Computed values

| Crystal | Symmetry | Theory | K/G | Longitudinal sound velocity vL [km s⁻¹] | Shear wave velocity [km s⁻¹] | Mean sound velocity vm [km s⁻¹] | Debye temperature [K] | Minimum phonon thermal conductivity [W m-1 K-1] |
|---|---|---|---|---|---|---|---|---|
| C12H11BrO4 | P-1 | r²SCAN+rVV10 | 2.42 | 3.37 | 1.74 | 1.95 | 273 | 0.84 |